Computed values

r²SCAN run on amorphous In-Zn oxide (In:Zn = 1:2), Zn atom (with a share of the trapped electrons; neighbours O at 1.95, 1.96 and 2.01 Å; nearest metal In at 2.65 Å; 2.09 Å from the defect) at an O vacancy (charge 0; the missing O was bonded to 2 In and 2 Zn; nearest metals In at 1.7 Å, Zn at 2.1 Å, Zn at 2.4 Å, In at 2.6 Å and Zn at 3.2 Å) (remark: such values missed their lab check; a learned potential made the glass; it may ionize in a larger cell) finished: electric quadrupole interaction constant C_Q(⁶⁷Zn) = -13.9 MHz, electric field gradient asymmetry parameter = 0.25
r2SCAN ΔSCF on r2SCAN+rVV10 geometries run on Si(111), with one H on each top Si atom, surface Si atom (bonded to 2 Si, and to O and Cl of the adsorbate; 0.6 Å above the adsorbate-free surface's top heavy atom) beside reacted SOCl2 (split into ClOS (on Si) and Cl (on Si)), coverage 0.87 per nm² (remark: its lab check passed, but had no case like this; other products may be lower) finished: binding energy Eb of the silicon 2p3/2 level with respect to the vacuum level of the surface without adsorbates (calibrated to one measured line) = 105.90 eV, Si 2p3/2 BE shift from the substrate signal = 1.91 eV, initial-state Si 2p3/2 chemical shift referenced to the substrate signal = 1.47 eV, screening component of the substrate-referenced silicon 2p3/2 binding-energy shift = 0.44 eV
r²SCAN run on a-InGaZnO4 (cooled at 270 K/ps) with interstitial Cl, site in which it sits as a chloride ion with charge -1, bond lengths Cl–Zn 2.38/2.40 Å and Cl–In 2.75 Å, Fermi level at E_CBM, μ_Cl = ½E_tot(Cl2) (remark: a learned potential made the glass; not checked against measurements; one site in one model) finished: E_f (q = -1) = -1.06 eV
r2SCAN-D4/SMD//B3LYP-D4 run on the aqueous cleavage of the Si-N bond of Si(NH2)(OH)2-NHSiH3 (a cluster model of silicon nitride) by F⁻ with NH4⁺, 3 further explicit waters, etchant at 1 mol/L, its parts already together, an alternative to the lowest path found, associative path (remark: this method missed its lab check; ωB97M-V's Si-N barriers are far below those from measured etch rates) finished: Gibbs free energy of activation ΔG‡ at 25 °C for the greatest climb from the reactants or any previously reached minimum = 61.1 kJ mol⁻¹